Neutral B at an interstitial site in tetragonal Au1 Nb7 (P4/mmm, no. 123) (32-atom cell) was studied in rMS-RPBEl, where its density of states within about 0.4 eV of the Fermi level equals 0.853 states/eV per atom.

rhombohedral Ag6 Al1 (R-3, no. 148) was studied in DFT-LDA (remark: without LO-TO splitting), where its highest zone-center phonon frequency equals 217 cm⁻¹.

Within EAM (force field), orthorhombic Ag3 Cu5 (Cmmm, no. 65) is found to have a volume of 14.3 Å³ per atom.

Within r2SCAN meta-GGA, triclinic Al5 B20 C2 N23 (P1, no. 1) (middle pair) is found to have a theoretical widest gap near the Fermi level of 2.456 eV and a theoretical gap between filled and empty levels of 0.601 eV.

Within HSE06 hybrid DFT, the (010) surface of ScSbTe3 (Pnma) (8.4 Å film) is found to have an ionization potential of 5.39 eV.

Ru substituting for Co in C15 NbCo2 (1 in 16) was studied in r2SCAN meta-GGA, where its density of states within about 0.4 eV of the Fermi level equals 1.422 states/eV per atom.

Within r2SCAN meta-GGA, Co2PdPt (P-1) is found to have a density of states within about 0.4 eV of the Fermi level of 0.799 states/eV per atom, a spin polarisation near the Fermi level of -70.10 % and a largest spin moment on one atom of 2.144 μB.

Within r2SCAN meta-GGA, tetragonal Nb1 Ru5 Ta2 Ti2 (P4/mmm, no. 123) is found to have a lattice constant a of 3.067 Å, a lattice constant c of 16.27 Å, a density of 11.45 g/cm³, a mean distance to the nearest neighbour of 2.672 Å and a shortest distance between two atoms of 2.634 Å.

Within DFT-LDA, Al substituting for Si (next to 2 Ag and 1 Si) in Y3Ag2Si4 (C2/m) (1 in 12) is found to have a density of states within about 0.4 eV of the Fermi level of 0.425 states/eV per atom.

Within mBEEF, a (110) slab of tetragonal Mo2 Ta1 Ti1 (P4mm, no. 99) (11.1 Å film) is found to have a work function of 4.56 eV.

Within r2SCAN meta-GGA, O substituting for F in ZnReF6 (R-3) (4.17% O) is found to have a net spin moment of the cell of 9 μB and a largest spin moment on one atom of 1.783 μB.

Within GGA-PBEsol, Cd substituting for Ag (site 1 of 3) in rhombohedral Ag5 Cu4 (R3, no. 146) (1 in 20) is found to have a substitution energy of -0.19 eV.

Within SevenNet-0+D3(BJ) (machine-learned potential), Ga substituting for Zn in orthorhombic Cl3 Li1 Zn1 (Cmc21, no. 36) (1 in 6) is found to have a substitution energy of 0.08 eV.

Within GGA-PBEsol, a neutral vanadium antisite on the Mo site in tetragonal Au1 Mo1 V2 (P4/mmm, no. 123) (32-atom cell) is found to have a density of states within about 0.4 eV of the Fermi level of 1.076 states/eV per atom.

rhombohedral La2 O6 Pb1 Ti1 (R3, no. 146) was studied in HSE06 hybrid DFT, where its theoretical widest gap near the Fermi level equals 3.651 eV and its theoretical gap between filled and empty levels equals 3.651 eV.

Within HSE06 hybrid DFT, a (10-10) slab of hexagonal As1 Hf1 Os1 (P-62m, no. 189) (22.5 Å film) (remark: doubtful: it includes the strain energy of another functional's geometry) is found to have a surface energy of 2.25 J/m².

Bi substituting for Ge in tetragonal Ge1 Sc2 Se4 (I41/amd, no. 141) (1 in 4) was studied in SevenNet-0 (machine-learned potential), where its substitution energy equals 0.08 eV.

Within r²SCAN+SOC, Mg3HfTi2N6 (C2/m) (remark: doubtful: it includes the strain energy of another functional's geometry) is found to have a formation energy of -1.58 eV per atom.

A (001) slab of monoclinic barium tellurate (P21/c, no. 14) (13.5 Å film) was studied in r2SCAN meta-GGA, where its ionization potential equals 5.55 eV.

orthorhombic Ag4 Ca1 Ge2 S8 Sr1 (P222, no. 16) was studied in HSEsol, where its theoretical band gap equals 1.22 eV.

Within r2SCAN meta-GGA, Pb substituting for In in tetragonal Al3 In1 P4 (P-4m2, no. 115) (1 in 4) is found to have a lattice constant a of 3.949 Å, a lattice constant c of 11.26 Å, a mean distance from the doped site to its 4 nearest neighbours of 2.682 Å and a change in volume per atom of 1.242 %.

MoW7N8 (Imm2) was studied in GGA-PBEsol, where its formation energy equals -0.41 eV per atom.

Within HSE06 hybrid DFT, a (100) slab of tetragonal Sn2 V1 (I4/mcm, no. 140) (10.0 Å film) is found to have a work function of 4.64 eV.

Within r2SCAN meta-GGA, Fe substituting for Bi in Ba2SnBiO6 (Fm-3m) (1 in 4) is found to have a lattice constant a of 8.401 Å, a mean distance from the doped site to its 6 nearest neighbours of 2.090 Å and a change in volume per atom of -3.911 %.

Within r2SCAN meta-GGA, the (100) surface of NiAl2 (C2/m) (19.3 Å film) (remark: doubtful) is found to have a density of states within about 0.2 eV of the Fermi level of 0.449 states/eV per atom.

The (10-10) surface of Mg3RhCu2In3 (P-62m) (19.7 Å film) was studied in BLYP, where its work function equals 3.45 eV.

tetragonal Sb3 Ti5 (I4/mcm, no. 140) was studied in TM, where its density of states within about 0.4 eV of the Fermi level equals 0.980 states/eV per atom.

Within GGA-PBEsol, a neutral Zr vacancy (site 2 of 2) in Zr4AlC2Sb (P-6m2) (32-atom cell) is found to have a density of states within about 0.4 eV of the Fermi level of 0.503 states/eV per atom.

Within vdW-DF-cx, As substituting for Te (site 3 of 7) in triclinic Ge6 Se1 Sn2 Te7 (P1, no. 1) (1 in 14) is found to have a theoretical widest gap near the Fermi level of 0.243 eV and a theoretical gap between filled and empty levels of 0.000 eV.

Within HISS, a neutral Si vacancy (4-fold site) in Ba2MgAu4Si3 (P-4m2) (40-atom cell) is found to have a density of states within about 0.4 eV of the Fermi level of 0.348 states/eV per atom.

A (10-10) slab of trigonal Al1 Co4 W1 (P-3m1, no. 164) (8.0 Å film) was studied in r2SCAN meta-GGA, where its density of states within about 0.2 eV of the Fermi level equals 0.846 states/eV per atom, its spin polarisation near the Fermi level equals -31.36 % and its largest spin moment on one atom equals 1.972 μB.

The (11-20) surface of AgCuAl3 (P-3m1) (8.4 Å film) was studied in r2SCAN meta-GGA, where its theoretical band gap equals 0.00 eV.